Calculated properties

## tetragonal Ag4SnSb(110) surface in P4/mmm, 5.2 Å film
HSE06 results
remark: doubtful: the average over energy may be far from the value at the Fermi level itself, and can even change the other way
density of states within about 0.2 eV of the Fermi level: 0.331 states/eV per atom

## tetragonal MgAuZn2(100) surface in I4/mmm, 6.0 Å film
r²SCAN results
remark: doubtful
density of states within about 0.2 eV of the Fermi level: 0.406 states/eV per atom

## tetragonal BaSr2In3(101) surface in P4/mmm, 7.7 Å film
v2-sregTM results
density of states within about 0.2 eV of the Fermi level: 0.629 states/eV per atom

## monoclinic CoCr2Se4(001) surface in C2/m, 10.9 Å film
HSE06 results
density of states within about 0.2 eV of the Fermi level: 0.149 states/eV per atom

## tetragonal CaCuSn(100) surface in P4/nmm, 8.9 Å film
r2SCAN+D3(BJ)-ATM results
density of states within about 0.2 eV of the Fermi level: 0.632 states/eV per atom

## orthorhombic Ta5Pt(010) surface in Cmmm, 20.2 Å film
r²SCAN results
density of states within about 0.2 eV of the Fermi level: 0.892 states/eV per atom

## HfTaSi in I4/mmm, (001) surface, 21.7 Å film
r²SCAN results
density of states within about 0.2 eV of the Fermi level: 0.500 states/eV per atom

## IrPtGe4, (110) film, about 8 Å thick, with Ru for the outermost Ir
HSE06 results
density of states within about 0.2 eV of the Fermi level: 0.432 states/eV per atom

## tetragonal Y2Sb(100) surface in P4/nmm, 6.6 Å film
r2SCAN+SOC results
density of states within about 0.2 eV of the Fermi level: 1.089 states/eV per atom

## tetragonal MgPt5Ag2(100) surface in I4/mmm, 9.8 Å film
r2SCAN+SOC results
density of states within about 0.2 eV of the Fermi level: 0.715 states/eV per atom

## tetragonal Ta3Al2(100) surface in P4/mbm, 10.4 Å film
HISS+SOC results
density of states within about 0.2 eV of the Fermi level: 0.453 states/eV per atom

## ScRhSi3 in Cmmm, (100) surface, 7.8 Å film
GGA-PBEsol results
density of states within about 0.2 eV of the Fermi level: 0.501 states/eV per atom

## tetragonal Y2AuSi2(100) surface in P4/mbm, 13.6 Å film
GGA-PBEsol results
density of states within about 0.2 eV of the Fermi level: 0.538 states/eV per atom

## LaNi4Si2 in I4/mcm, (101) surface, 7.7 Å film
HSE06 results
density of states within about 0.2 eV of the Fermi level: 0.489 states/eV per atom

## tetragonal Hf3Zr2C2N3(110) surface in I4mm, 6.8 Å film
HSE06 results
density of states within about 0.2 eV of the Fermi level: 0.186 states/eV per atom

## rhombohedral SrIrZnSn in R3m
optB86b-vdW results
density of states within about 0.2 eV of the Fermi level: 0.321 states/eV per atom
mean Fermi velocity: 5.590 10⁵ m/s